{"compound": "Au4H4Se3S", "space_group": "Cm, #8", "method": "HSE06+D3(BJ)", "remark": "doubtful: the cell and its end members may not have kept one structure", "mixing energy relative to AuHS and AuHSe in the Aem2 structure [meV per atom]": 2.868}